Simulation summary

According to a tunnelling model on HSE06 + SOC, Si$_{0.5}$Ge$_{0.5}$ contacted by amorphous Ti$_{0.50}$(Si,Ge)0.50 (sample 6) with P in place of Ge at site 3 of plane 4 (neighboring atoms: 1 Ge, 3 Si) has a log10 of the contact resistivity in Ω cm² of -9.35.

According to r²SCAN, a Σ5 twist (100) grain boundary in Cu has a boundary energy of 0.827 J/m², an excess volume of 0.307 Å and a specific resistance of 0.159 fΩ m².

According to r2SCAN (VASP, on a learned potential's structure, cutoff ev: 450, mesh ang: 32), a Σ3(112) grain boundary in Cu with O in hole 3, in a 2-fold cell has a segregation energy per defect of -0.86 eV.

At the r²SCAN level, the C-doped Ir Σ11(113) GB (interstitial site 1) shows a segregation energy per defect of -0.53 eV, a boundary energy of -0.0900 J/m², an excess volume of 0.568 Å and a specific resistance of 0.541 fΩ m².

At the a tunnelling model on r2SCAN (our DFT code, unrelaxed) level, the Ga-for-Si substitution in layer 2 of wide a-Ti$_{0.50}$(Si,Ge)0.50/Si$_{0.5}$Ge$_{0.5}$ interface sample 6 (site 3, NN: 2 Ge + 2 Si) shows a log10 of the contact resistivity in Ω cm² of -9.27.

According to r2SCAN (our DFT code, on a learned potential's structure, mesh ang: 32), a Ru (10-15) GB with C and O co-segregated to interstice 1 and the compressed substitutional site respectively has a segregation energy per defect of -1.69 eV.

At the the mean of r2SCAN and BEEF-vdW level, O on Pt(111) under +2.5% strain shows a O adsorption energy at 1/4 ML of -1.30 eV, a O adsorption energy from 1/4 to 1/2 ML of -0.86 eV, a O adsorption energy from 1/2 to 1 ML of 0.17 eV, a upright O vibration at 1/4 ML of 425 cm⁻¹ and an energy of swapping the top two layers under oxygen of 0.00 eV/atom.

According to r2SCAN (CP2K, on a learned potential's structure, mesh ang: 28, transmission mesh ang: 130), the Ru(10-13) GB with C_Ru at the expanded site has a specific resistance of 0.741 fΩ m².

According to BEEF-vdW (Quantum ESPRESSO, free layers: 2, k points: 12, layers: 4), O$_{2}$ on 1/4 ML O/Pd(111) has a O2 dissociation barrier of 0.87 eV, a O2 dissociative adsorption energy of -0.62 eV and a work function before O2 arrives of 6.06 eV.

At the r2SCAN (VASP) level, oxygen on a monolayer of Pt on Ir on Ru(0001) at +3.5% strain shows a O adsorption energy at 1/4 ML of -1.05 eV and a O adsorption energy from 1/4 to 1/2 ML of -0.53 eV.

According to a tunnelling model on HSE06 + SOC, Ga substituting for Si in plane 5 (site 2, 4 Si neighbors) at the a-Ti$_{0.50}$Si$_{0.50}$/Si interface, sample 1 has a log10 of the contact resistivity in Ω cm² of -9.18.

According to r2SCAN (VASP), O on Ir(111) under +5% strain has a O adsorption energy at 1/4 ML of -1.76 eV and a O adsorption energy from 1/4 to 1/2 ML of -1.50 eV.